Simulation summary

La2PdZnAs2O2 (P-4m2), neutral La vacancy, 32-atom cell; HSE06 hybrid DFT; density of states within about 0.4 eV of the Fermi level 0.283 states/eV per atom
MgYAu2 (Fm-3m), In substituting for Au, 1 in 16; r2SCAN+rVV10; density of states within about 0.4 eV of the Fermi level 0.478 states/eV per atom
HfPo (P63/mmc), (10-10) surface, 12.8 Å film; PET-MAD-S 1.6 (machine-learned potential); surface energy 0.0 J/m2
Fe2 Mn1 Pt8 (No. 12), (100) face, 13.3 Å slab; vdW-DF2; density of states within about 0.2 eV of the Fermi level 1.051 states/eV per atom; spin polarisation near the Fermi level -14.00 %; largest spin moment on one atom 3.623 μB
MoNi5 (P-62m), (10-10) surface, 7.5 Å film; r2SCAN meta-GGA; work function 4.8 eV
La2 Mn1 Ni1 O6 (No. 14), neutral missing O atom (site 1 of 3), 40-atom cell, chemical potentials of the pure elements; r2SCAN+rVV10; defect formation energy 4.3 eV
Ag1 Ca3 Mg2 (No. 12), neutral Ag-on-Mg antisite defect (next to 4 Ag, 8 Ca and 2 Mg), 36-atom cell, chemical potentials of the pure elements; DFT-LDA (remark: doubtful: it includes the strain energy of another functional's geometry); defect formation energy -0.3 eV
Au1 Ca1 Pt1 Sr1 (No. 216), (110) face, 10.2 Å slab; HSE06 hybrid DFT (remark: doubtful); work function 2.5 eV
As1 Ga1 In4 Sb4 (No. 44), (100) face, 9.0 Å slab; GGA-PBEsol; surface energy 0.5 J/m2
Cd4IBr7 (Pm); r2SCAN+D3(BJ); energy of mixing from CdBr2 and CdI2 in the R-3m structure 4.946 meV/atom
Al5 Nb1 Rh4 (No. 123), (110) face, 6.3 Å slab; GGA-PBEsol; density of states within about 0.2 eV of the Fermi level 0.621 states/eV per atom
N6 Sc1 Y2 Zr3 (No. 12), neutral N self-interstitial, 36-atom cell, chemical potentials of the pure elements; PET-OMAD-S (machine-learned potential); defect formation energy 2.5 eV
skippenite (Bi2Se2Te) (No. 166), Na replacing Bi, sublattice concentration 1/14; r2SCAN+rVV10; lattice constant a 4.223 Å; lattice constant c 29.63 Å; mean distance from the doped site to its 6 nearest neighbours 3.106 Å; change in volume per atom -1.708 %
scheelite-type BaWO4 (I41/a), Ag substituting for W, 1 in 8; TASK (remark: doubtful: the run may have ended in a false, metastable or unconverged electronic or spin state); theoretical widest gap near the Fermi level 2.392 eV; theoretical gap between filled and empty levels 0.000 eV
Ga1 Ir4 Sn1 U4 (No. 83); GGA-PBEsol; net moment 0.3 μB/atom
Au3 Ga6 Sr2 (No. 189), (10-10) face, 13.6 Å slab; r2SCAN meta-GGA; work function 3.4 eV